1. CdSn2As2 (R-3m), (10-11) surface, ending in Sn over As and, on the other side, ending in Cd over Sn: r2SCAN+rVV10 mean specific surface energy 0.74 J m-2, average tensile surface stress (τ_11 + τ_22)/2 -0.2 N/m